{"formula": "low-density amorphous structure of InGaZnO4 at 5.53 grams per cubic centimetre", "case": "O atom (bonded to 3 Ga at 1.85 to 1.92 Å), undefected host, quenched structure no. 8", "xc": "LAK on r2SCAN geometries", "remark": "such values missed their lab check; a learned potential made the glass", "oxygen-17 quadrupolar coupling C_Q [MHz]": 4.94}